Simulation summary

BaIn2Al2 (space group I4/mmm), (001) surface / r2SCAN+rVV10 / E_surf: 1.11 J/m²
Ho16Ga31Sb (space group Cm), (10-1) surface / r²SCAN / E_surf: 1.02 J/m²
Ca7Al4Ge6 (010) (space group Cmmm, orthorhombic) / r²SCAN / E_surf: 0.54 J/m²
KTlCS3 (31-1) (space group Cc, monoclinic) / r2SCAN+rVV10 / E_surf: 0.28 J/m²
CoAl3 (20-21) (space group P63/mmc, hexagonal), NSP calculation / r²SCAN / E_surf: 1.66 J/m²
CsLa4Zn2GeAsO5 (001) (space group P2/m, monoclinic) / r²SCAN (remark: may be polar) / E_surf: 0.71 J/m²
Ac3AlO6 (111) (space group Cmc21, orthorhombic) / r²SCAN / E_surf: 1.07 J/m²
Sr2Mg2ON2 (space group R-3m), (01-15) surface / r²SCAN / E_surf: 0.76 J/m²
CaBi4Si3O13 (10-12) (space group P63, hexagonal) / r²SCAN (remark: may be polar) / E_surf: 0.90 J/m²
Ni(BF4)F (space group I-4), (101) surface / r2SCAN+U+rVV10 / E_surf: 0.42 J/m²
MnRhGe (space group Ima2), (101) surface / r²SCAN / E_surf: 1.45 J/m²
LaYSe2F2 (01-18) (space group R-3m, rhombohedral) / r2SCAN+rVV10 / E_surf: 0.77 J/m²
Zn15PtHf16O48 (101) (space group P1, triclinic) / r²SCAN (remark: may be polar) / E_surf: 1.43 J/m²
NaB13C2 (110) (space group Imma, orthorhombic) / r²SCAN / E_surf: 2.83 J/m²
Mo2Be3Si (211) (space group P4332, cubic) / r²SCAN / E_surf: 2.68 J/m²
Rb2Li2HfTe4 (001) (space group C222, orthorhombic) / r2SCAN+rVV10 / E_surf: 0.32 J/m²